Computed values

NiAg2 (space group I4/mmm) / EAM (force field) (remark: without LO-TO splitting) / maximum zone-center phonon frequency (no LO-TO splitting) 198 cm⁻¹